Calculated properties

trigonal W2C [P-31m], Zr_W
functional: r2SCAN
partial charge on zirconium from Bader analysis: 1.64 e
Zr site moment, m(Zr): 0 μ_B
defect relaxation volume: 4.9 Å^3
nearest Zr–C separation: 2.19 Å

monoclinic ZrO2, Ga_Zr-F_O, charge -2, on the O site with 3 Zr at 2.05 to 2.16 Å, atom: Zr with 6 O at 2.05 to 2.25 Å and 1 F at 2.21 Å, 2.2 Å from the defect
functional: r2SCAN
ground-state partial charge on zirconium from Bader analysis: 2.67 e
Δq_Bader(Zr) relative to the pristine bulk: 0.00 e

bare W(110), Zr atom (bonded to 4 N) of intact adsorbed Zr(NMe2)4, coverage 0.88 per nm²
functional: r²SCAN on r²SCAN+rVV10 geometries
remark: at best metastable, as a reacted form is lower
initial-state Bader charge of Zr (no core hole): 2.12 e
Zr Bader charge (core-hole state, incl. hole charge): 1.77 e
Bader electrons gained by the adsorbate upon core-hole creation (overestimates the charge transfer): 1.09